According to r²SCAN+rVV10, amorphous aluminum silicon oxynitride (Si/(Al+Si) = 0.26, N/(N+O) = 0.11) (remark: a learned potential made the glass) has an electronic contribution to the dielectric constant of 2.84 and an εs of 7.74.
At the r²SCAN+rVV10 level, amorphous Zn46Ga23In17W14 oxide (remark: a learned potential made the glass) shows an electronic contribution to the dielectric constant of 3.96 and an εs of 13.9.